With optB88-vdW, we obtain for CdHgS2 [P21, #4] (remark: doubtful: it includes the strain energy of another functional's geometry) an energy relative to the ordered Pna21 structure of -0.399 meV per atom.

With r2SCAN, we obtain for BeZnTe2 [Pm, #6] (Pm chemical order, 50% hetero-pairs) an energy relative to the ordered Pna21 structure of 11.36 meV per atom.